We ran r²SCAN on YSc2Te3 (P63/mmc) and found that its share of sunlight that a flat surface absorbs is 48 %, its plasmonic quality −ε1/ε2 at 633 nm is 0.60, its reflectance at 633 nm is 42 % and its share of daylight that a film 10 nm thick passes is 77 %.
We ran r2SCAN+rVV10 on Hf3Cd2B4 (P-3m1) and found that its share of sunlight that a flat surface absorbs is 40 %, its plasmonic quality −ε1/ε2 at 1064 nm is 0.16, its reflectance at 1064 nm is 66 %, its transmittance of daylight through a film 10 nm thick is 21 % and its contrast of the reflectance between polarisations at 1064 nm is 15 points.
We ran r²SCAN on perovskite Ti3AlC and found that its share of sunlight that a flat surface absorbs is 50 %, its plasmonic quality −ε1/ε2 at 633 nm is 0.00, its reflectance at 633 nm is 49 %, its transmittance of daylight through a film 10 nm thick is 15 % and its contrast of the reflectance between polarisations at 633 nm is 0 points.
When Mg2Cu3Si (P63/mmc) is calculated with r²SCAN, the share of sunlight that a flat surface absorbs is 38 %, the plasmonic quality −ε1/ε2 at 250 nm is 0.84, the reflectance at 250 nm is 57 % and the transmittance of daylight through a film 10 nm thick is 15 %.